{"compound": "orthorhombic InTeS (001)", "space_group": "Cmcm", "system": "t_film = 14.2 Å", "method": "HSE06 hybrid DFT", "E_vac − EF [eV]": 5.03}
{"compound": "orthorhombic SrLa5Ag6 (100)", "space_group": "Cmmm", "system": "t_film = 8.0 Å", "method": "WC", "E_vac − EF [eV]": 2.26}
{"compound": "orthorhombic Pb5CdS3Se3", "space_group": "Pmm2", "system": "neutral Li interstitial, 24-atom host supercell, chemical potentials taken from the elemental phases", "method": "HSE06 hybrid DFT", "remark": "doubtful: it includes the strain energy of another functional's geometry", "defect formation enthalpy ΔHf [eV]": -0.12}
{"compound": "orthorhombic InPb2I5", "space_group": "Fmmm", "system": "Zn on the In site, on 1 of 4 sublattice sites", "method": "DFT (PBEsol)", "calculated energy separation between the highest filled and lowest empty states [eV]": 0.142}
{"compound": "cubic ZrRh2Cu", "space_group": "Fm-3m", "system": "neutral missing Cu atom, 32-atom host supercell, chemical potentials taken from the elemental phases", "method": "SOGGA", "defect formation enthalpy ΔHf [eV]": 1.76}
{"compound": "trigonal niobium digermanide", "space_group": "P3_212", "system": "Mn on the Nb site, on 1 of 9 sublattice sites", "method": "DFT (PBEsol)", "remark": "doubtful", "total spin moment ms of the cell [Bohr magnetons]": 1.924}
{"compound": "MnGaSn", "space_group": "I4/mmm", "method": "PET-OMat-S (machine-learned potential)", "average volume per atom [Å³/atom]": 17.8}
{"compound": "orthorhombic K8Au4P2BiSb", "space_group": "Imm2", "method": "HSE06 hybrid DFT", "density [g/cc]": 4.793, "avg. NN distance rNN [Å]": 2.943, "unit cell dimension a [Å]": 10.29, "unit-cell parameter b [Å]": 13.20, "c-axis lattice parameter [Å]": 7.619, "mean nearest-neighbour (NN) distance of bismuth for a coordination number of 2 [Å]": 2.751}
{"compound": "Ruddlesden–Popper Sr3Ti2O7", "space_group": "I4/mmm", "system": "Re on the Sr site (9-fold site), on 1 of 12 sublattice sites", "method": "r2SCAN+rVV10", "total spin moment ms of the cell [Bohr magnetons]": 1, "largest local magnetic moment (spin contribution) [Bohr magnetons]": 0.493}
{"compound": "tetragonal FeAlO4", "space_group": "I4_1md", "method": "PET-OMat-S (machine-learned potential)", "remark": "not the ground state", "min. optical phonon freq. at Γ (imag. as negative) [cm-1]": 81.25}
{"compound": "trigonal sodium hexafluorostannate(IV)", "space_group": "P-31m", "system": "neutral antisite Sn on the Na sublattice, simulation box of 27 atoms", "method": "DFT (PBEsol)", "calculated largest spacing between adjacent energy levels near the Fermi level [eV]": 3.051, "calculated energy separation between the highest filled and lowest empty states [eV]": 0.000}
{"compound": "triclinic Ta3Nb3AsP5", "space_group": "P1", "method": "r2SCAN meta-GGA", "unit cell dimension a [Å]": 3.345, "unit-cell parameter b [Å]": 3.356, "c-axis lattice parameter [Å]": 17.40}